First-principles data

According to DFT (PBE), a 2D slab of SnGeRhVTe6 (strained +1.2% along both in-plane axes) has an average distance from each atom to its closest neighbor of 2.677 Å, a distance between the outermost atomic planes of 3.326 Å, a shortest Te–neighbor distance in the first coordination shell of 2.650 Å and a longest Te–X distance (X = first-shell neighbor) of 2.833 Å.
According to DFT (PBE), a sheet of NbSe2 (+3% uniaxial strain along a shortest lattice vector) has an average distance from each atom to its closest neighbor of 2.612 Å, a distance between the outermost atomic planes of 3.305 Å, a shortest Se–neighbor distance in the first coordination shell of 2.612 Å, a longest Se–X distance (X = first-shell neighbor) of 2.626 Å and an in-plane lateral strain of -0.544 %.
At the PBE+D3(BJ) level, Hf2SSe2Te (P3m1) (+2.4% biaxial strain in the (0001) plane, other dimensions held) shows an average distance from each atom to its closest neighbor of 2.676 Å, a shortest Te–neighbor distance in the first coordination shell of 2.884 Å and a longest Te–X distance (X = first-shell neighbor) of 2.884 Å.
According to r2SCAN+rVV10, ordered Sn0.5Ge0.5S0.25Se0.75 (Pm, #6) (-3% (001) biaxial strain, out-of-plane dimension fixed) has an average distance from each atom to its closest neighbor of 2.567 Å, a shortest Se–neighbor distance in the first coordination shell of 2.552 Å and a longest Se–X distance (X = first-shell neighbor) of 2.764 Å.
At the rev-vdW-DF2 level, ordered WSe0.25Te1.75 (P3m1, #156) (+2% (0001) biaxial strain, out-of-plane dimension fixed) shows an average distance from each atom to its closest neighbor of 2.721 Å, a shortest Te–neighbor distance in the first coordination shell of 2.744 Å and a longest Te–X distance (X = first-shell neighbor) of 2.752 Å.
According to rev-vdW-DF2, SnGeSSe (Pm) (+0.75% shear strain between [010] and [100]) has an average distance from each atom to its closest neighbor of 2.592 Å, a shortest Se–neighbor distance in the first coordination shell of 2.613 Å and a longest Se–X distance (X = first-shell neighbor) of 2.809 Å.
At the DFT (PBE) level, the Sr-Hg compound SrHg (Pm-3m, #221) (keeping the CaHg lattice) shows an average distance from each atom to its closest neighbor of 3.291 Å and an average distance from the Sr site to its 8 nearest neighbors of 3.291 Å.
At the rev-vdW-DF2 level, GaB5N3As3 (P-6m2, #187) (keeping the GaB5N3P3 lattice) shows an average distance from each atom to its closest neighbor of 1.783 Å and an average distance from the As site to its 3 nearest neighbors of 1.815 Å.